Computed values

Compound  Symmetry  System  Theory  Remark  Result  observed
InGaS3  #36  -3% uniaxial strain along [100]  rVV10  -  wavenumber of the lowest-lying optical phonon at the Brillouin zone centre (negative if imaginary) 38.63 cm⁻¹  -
In2S2Se  Immm  on the lattice of Sc2S2Se  r²SCAN  -  wavenumber of the lowest-lying optical phonon at the Brillouin zone centre (negative if imaginary) -35.59 cm⁻¹  -
Be4ZnSe5  #119  -  SevenNet-l3i5 (machine-learned potential)  -  wavenumber of the lowest-lying optical phonon at the Brillouin zone centre (negative if imaginary) 67.29 cm⁻¹  -
WPt2  #71  +3% biaxial strain in the (001) plane  HSE12  -  wavenumber of the lowest-lying optical phonon at the Brillouin zone centre (negative if imaginary) 94.01 cm⁻¹  -
Al5N3As2  #8  -  MACE-MPA-0 (machine-learned potential)  doubtful: it relaxed to a cell whose proportions differ from the given one's by over 8%  wavenumber of the lowest-lying optical phonon at the Brillouin zone centre (negative if imaginary) 85.32 cm⁻¹  -
Sn3Si4C3  R3m  +3% biaxial strain in the (0001) plane  r²SCAN  doubtful: the k-mesh, or the interpolation on it, may be too coarse  wavenumber of the lowest-lying optical phonon at the Brillouin zone centre (negative if imaginary) 43.77 cm⁻¹  -
Zr3Sn  P63/mmc  -  HSE06  -  wavenumber of the lowest-lying optical phonon at the Brillouin zone centre (negative if imaginary) 51.13 cm⁻¹  -
Rb2PdOSe  #44  +1.8% shear strain between [010] and [001]  r²SCAN  -  wavenumber of the lowest-lying optical phonon at the Brillouin zone centre (negative if imaginary) 50.45 cm⁻¹  -
K3Na6As2P  #71  -1.5% biaxial strain in the (010) plane  r²SCAN  -  wavenumber of the lowest-lying optical phonon at the Brillouin zone centre (negative if imaginary) 63.98 cm⁻¹  -
Na3TaSSe3  R3m  -  PBEsol  -  wavenumber of the lowest-lying optical phonon at the Brillouin zone centre (negative if imaginary) 32.32 cm⁻¹; average ε∞ 2.484; directionally averaged long-wavelength refractive index 1.576; birefringence n∥ − n⊥ relative to the optic axis -0.020  -
InSbS3  #36  -1.2% uniaxial strain along [010]  r2SCAN+D3(BJ)  -  wavenumber of the lowest-lying optical phonon at the Brillouin zone centre (negative if imaginary) 30.60 cm⁻¹  -
LiNbO3-type magnesium titanate  -  -  r²SCAN  -  wavenumber of the lowest-lying optical phonon at the Brillouin zone centre (negative if imaginary) 253.4 cm⁻¹; direction-averaged lattice contribution to the thermal conductivity at 300 K 12.98 W/(m K); κL perpendicular to c at 300 K 13.06 W/(m K); phonon thermal conductivity along the c-axis at 300 K 12.83 W/(m K); directionally averaged lattice thermal conductivity at 300 K without isotope scattering 13.14 W/(m K)  MgTiO3 (R-3): thermal conductivity = 7.53 W/(m K) (commercial dielectric ceramic grade), thermal conductivity = 6.7 W/(m K) (ceramic, 298 K, 1.7% porosity)
FrK3Br4  #65  -  PET-MAD-S 1.6 (machine-learned potential)  -  wavenumber of the lowest-lying optical phonon at the Brillouin zone centre (negative if imaginary) 30.94 cm⁻¹  -
CdPbGeO4  #26  +1.6% biaxial strain in the (100) plane  PBEsol  -  wavenumber of the lowest-lying optical phonon at the Brillouin zone centre (negative if imaginary) 55.25 cm⁻¹  -
Sn6Se2Te3S  #5  -  r²SCAN  -  wavenumber of the lowest-lying optical phonon at the Brillouin zone centre (negative if imaginary) -54.14 cm⁻¹  -
Ga4Al2As5Sb  #156  -  PBEsol  -  wavenumber of the lowest-lying optical phonon at the Brillouin zone centre (negative if imaginary) 34.73 cm⁻¹; direction-averaged lattice contribution to the thermal conductivity at 300 K 20.96 W/(m K); κL perpendicular to c at 300 K 24.16 W/(m K); directionally averaged lattice thermal conductivity at 300 K without isotope scattering 21.27 W/(m K)  -